Calculated properties

We ran PBEsol+D3(BJ) on the (10-10) surface plane of Ga6P5As (P31m) (17.4 Å film) and found that its computed VBM–CBM gap is 1.26 eV.
When the (100) surface plane of germanium(II) selenide (Imm2) (11.3 Å film) is calculated with hybrid DFT (HSE06), the computed VBM–CBM gap is 1.40 eV. Experiment gives bulk GeSe (orthorhombic, Pnma) a band gap of 1.16 eV.
When strontium metavanadate (C2/m) is calculated with evGW0@r2SCAN, the computed VBM–CBM gap is 4.64 eV.
We ran hybrid DFT (HSE06) on the (11-20) surface plane of Zr2Pd3NiAl2 (P3m1) (10.5 Å film) and found that its computed VBM–CBM gap is 0.00 eV.
We ran HISS on the (100) surface plane of Sc2Al3Ge2 (C2/m) (4.8 Å film) and found that its computed VBM–CBM gap is 0.00 eV.
When a two-dimensional crystal of Zr2S3Se (C2/m) (2 layers) is calculated with rVV10, the computed VBM–CBM gap is 0.75 eV.
We ran DFT-PBEsol on the (110) surface of AgCu7 (P4/mmm) (7.4 Å film) and found that its computed VBM–CBM gap is 0.00 eV.
We ran SG4 on the (010) surface plane of Al5PAsSb3 (Imm2) (8.4 Å film) and found that its computed VBM–CBM gap is 0.54 eV.
When RaCa2As2 (P-3m1) is calculated with SCAN, the computed VBM–CBM gap is 1.81 eV.
We ran HLE17 on the (010) surface plane of In2PAs (Pmc21) (21.9 Å film) and found that its computed VBM–CBM gap is 0.76 eV.
When SrCuGe (P-6m2) is calculated with hybrid DFT (HSE06), the computed VBM–CBM gap is 0.00 eV.
We ran r2SCAN+SOC on the (11-20) surface plane of dihafnium nitride (P-3m1) (14.4 Å film) and found that its computed VBM–CBM gap is 0.00 eV.
We ran hybrid DFT (HSE06) on LaRhSb2 (P4/nmm) and found that its computed VBM–CBM gap is 0.00 eV.
When LaGaTeSe (Pm) is calculated with EV93, the computed VBM–CBM gap is 1.44 eV.
When the (110) surface plane of Mo3Cr (P4/mmm) (8.7 Å film) is calculated with HISS, the computed VBM–CBM gap is 0.00 eV.
We ran hybrid DFT (HSE06) on CaLa4Y (P4/mmm) and found that its computed VBM–CBM gap is 0.00 eV.
When In3AgGa4S8 (P4/m) is calculated with DFT-PBEsol, the computed VBM–CBM gap is 0.00 eV.
When HfGeSe (P4/nmm) is calculated with WC, the computed VBM–CBM gap is 0.00 eV.
We ran GAM on the (100) surface plane of MnAuO3 (P21/m) (17.8 Å film) (remark: not the ground state) and found that its computed VBM–CBM gap is 0.00 eV.
We ran DFT-PBEsol on Re3Ru (Imm2) and found that its computed VBM–CBM gap is 0.00 eV.
When NaAgF2 (C2/m) is calculated with HSEsol, the computed VBM–CBM gap is 3.60 eV.
We ran r2SCAN+SOC on the (10-10) surface plane of Mg3Ir2RhIn3 (P-62m) (19.9 Å film) and found that its computed VBM–CBM gap is 0.00 eV.
We ran HISS+SOC on a (010) slab of Li2TlCl3 (about 8 Å thick (on the ordered crystal's own axes), with In for the outermost Tl) and found that its computed VBM–CBM gap is 4.33 eV.
When the (100) surface plane of Hf2TiN3 (P21/m) (5.4 Å film) is calculated with DFT (LDA), the computed VBM–CBM gap is 0.00 eV.
We ran DFT (r2SCAN) on Ca2LaN2 (R-3m) and found that its computed VBM–CBM gap is 0.00 eV.
We ran hybrid DFT (HSE06) on the (010) surface of Pt6Ge3Si (Amm2) (7.0 Å film) and found that its computed VBM–CBM gap is 0.00 eV.
We ran hybrid DFT (HSE06) on the (110) surface plane of Fe5Pt4Pd (P4/mmm) (7.6 Å film) and found that its computed VBM–CBM gap is 0.00 eV.
When the (010) surface of La2AgF8 (C2/m) (5.6 Å film) is calculated with hybrid DFT (HSE06), the computed VBM–CBM gap is 0.00 eV.
We ran hybrid DFT (HSE06) on the (100) surface plane of V2GeO6 (C2/m) (13.8 Å film) (remark: doubtful) and found that its computed VBM–CBM gap is 0.21 eV.
We ran hybrid DFT (HSE06) on the (100) surface of FrAgF5 (C2/m) (13.3 Å film) and found that its computed VBM–CBM gap is 0.00 eV.
When the (010) surface plane of Ge9C (Cm) (5.8 Å film) is calculated with HSE03, the computed VBM–CBM gap is 0.00 eV.
When the (110) surface plane of PtSbAs (P21/c) (8.8 Å film) is calculated with r2SCAN+SOC, the computed VBM–CBM gap is 0.00 eV.